Computed values

ZrFePdSi2 (space group I-4m2) by DFT (PBE) -> lowest optical-branch frequency at the BZ center (negative for an imaginary mode) 131.0 cm⁻¹
Na3Cl2Br (space group P-6m2) by DFT (PBE) -> lowest optical-branch frequency at the BZ center (negative for an imaginary mode) 54.11 cm⁻¹
RuNiSi4 (space group P4/mmm) by SevenNet-l3i5 (machine-learned potential) (remark: doubtful: it relaxed to a cell whose proportions differ from the given one's by over 8%) -> lowest optical-branch frequency at the BZ center (negative for an imaginary mode) 144.3 cm⁻¹
Y3C2Br (space group P-3m1) by DFT-LDA -> lowest optical-branch frequency at the BZ center (negative for an imaginary mode) -194.4 cm⁻¹
AuCuSn2 (space group P-6m2) by r2SCAN meta-GGA -> lowest optical-branch frequency at the BZ center (negative for an imaginary mode) 47.18 cm⁻¹
Hg2As3I (space group C2/c) by PET-OMat-S (machine-learned potential) -> lowest optical-branch frequency at the BZ center (negative for an imaginary mode) 25.11 cm⁻¹
KMnFeAs2 (space group Cmme) by PET-OMat-S (machine-learned potential) -> lowest optical-branch frequency at the BZ center (negative for an imaginary mode) 92.51 cm⁻¹
InCu3O2 (space group R-3m) by DFT (PBEsol) -> lowest optical-branch frequency at the BZ center (negative for an imaginary mode) 75.15 cm⁻¹